The (001) facet of CrB-type MoB (4.6 Å film) was studied in r²SCAN, where its work function φ equals 4.21 eV.
A thin film exposing the (0001) face of Bi (about 8 Å thick) was studied in GGA-PBEsol (remark: doubtful), where its work function φ equals 4.18 eV.
In experiments on Ti (P63/mmc), the work function is 4.3 eV (typical literature value). The (001) facet of fcc Ti (10.3 Å film) was studied in GGA-PBE, where its work function φ equals 3.98 eV.
Within RPBE, the (001) facet of FeSi-type RuSi (space group No. 198) (7.1 Å film) is found to have a work function φ of 4.71 eV.